Computed values

## MoMn4SiB2 in #140
r²SCAN results
theoretical density: 6.68 g/cm^3
formation energy ΔEcp relative to the most competing phases: 120 meV/atom
cohesive energy: 4.73 eV per atom
N(EF): 0.41 per eV per atom